Formula	Symmetry	experiment	Method	Result
CuSrN	No. 194	-	GGA-PBE	elastic constant C44 44.25 GPa; Poisson's ratio ν_H in the Hill approximation 0.291; v_L (polycrystal) 4.844 km s⁻¹; shear sound speed (polycrystalline) 2.631 km s⁻¹; Debye characteristic temperature from elastic data 349.4 K
Nb2LiCsO6	No. 123	-	MACE-MPA-0 (machine-learned potential)	elastic constant C44 69.47 GPa; Poisson's ratio ν_H in the Hill approximation 0.267; v_L (polycrystal) 7.347 km s⁻¹; shear sound speed (polycrystalline) 4.145 km s⁻¹; Debye characteristic temperature from elastic data 575.3 K
Hg4CdS5	No. 160	-	Stillinger-Weber (force field)	elastic constant C44 24.37 GPa
YSc2Ga2N5	R-3m	-	MACE-MPA-0 (machine-learned potential)	elastic constant C44 77.03 GPa; Poisson's ratio ν_H in the Hill approximation 0.303; v_L (polycrystal) 7.170 km s⁻¹; shear sound speed (polycrystalline) 3.810 km s⁻¹; Debye characteristic temperature from elastic data 564.1 K
MgZn4O5	I-4m2	-	rigid-ion Morse (force field)	elastic constant C44 66.08 GPa
B2 RuTi	-	-	GGA-PBE	elastic constant C44 86.90 GPa; Poisson's ratio ν_H in the Hill approximation 0.284; v_L (polycrystal) 6.519 km s⁻¹; shear sound speed (polycrystalline) 3.578 km s⁻¹; Debye characteristic temperature from elastic data 485.6 K
chalcopyrite ZnSiP2	-	Debye temperature = 445.2 K (calorimetric, extrapolated to 0 K)	CHGNet 0.3.0 (machine-learned potential)	elastic constant C44 21.51 GPa; Poisson's ratio ν_H in the Hill approximation 0.372; v_L (polycrystal) 4.721 km s⁻¹; shear sound speed (polycrystalline) 2.134 km s⁻¹; Debye characteristic temperature from elastic data 267.1 K
In3As2Sb	No. 119	-	PET-MAD-S 1.6 (machine-learned potential)	elastic constant C44 31.94 GPa; Poisson's ratio ν_H in the Hill approximation 0.302; empirically estimated Vickers hardness 3.520 GPa; v_L (polycrystal) 3.831 km s⁻¹; shear sound speed (polycrystalline) 2.042 km s⁻¹; Debye characteristic temperature from elastic data 217.4 K
MgCd3Zn2S6	P3m1	-	PET-MAD-S 1.6 (machine-learned potential)	elastic constant C44 16.84 GPa; Poisson's ratio ν_H in the Hill approximation 0.354; v_L (polycrystal) 4.657 km s⁻¹; shear sound speed (polycrystalline) 2.214 km s⁻¹; Debye characteristic temperature from elastic data 261.0 K
NbNaS2	No. 194	-	PET-OMAD-S (machine-learned potential)	elastic constant C44 42.76 GPa
InSbSTe2	No. 160	-	SevenNet-0+D3(BJ) (machine-learned potential)	elastic constant C44 4.24 GPa; Poisson's ratio ν_H in the Hill approximation 0.416
NbZrBa2O6	No. 123	-	SevenNet-0 (machine-learned potential)	elastic constant C44 64.66 GPa